{"compound": "La₃Pt₂Si₂N₃", "space_group": "I4/mmm", "method": "r2SCAN", "cell volume per atom [Å^3/atom]": 17.2}
{"compound": "Pd₅Ga", "space_group": "Cmmm", "method": "r2SCAN", "formation enthalpy [eV/atom]": -0.33}
{"compound": "HgBiAs", "space_group": "R3m", "method": "r²SCAN+rVV10", "electric field gradient (EFG) Vzz at bismuth nuclei [×10²¹ V/m²]": -12.1, "ηQ(Bi)": 0.00, "abs(CQ) for Bi [MHz]": 123, "max. NQR freq. (Bi) [MHz]": 20.5, "electric field gradient (EFG) Vzz at arsenic nuclei [×10²¹ V/m²]": -0.69, "ηQ(As)": 0.00}
{"compound": "TaRuRhPt", "space_group": "Pmmm", "method": "r2SCAN", "optical dielectric constant (real part, 633 nm)": 22, "imaginary part of the relative permittivity at 633 nm": 44}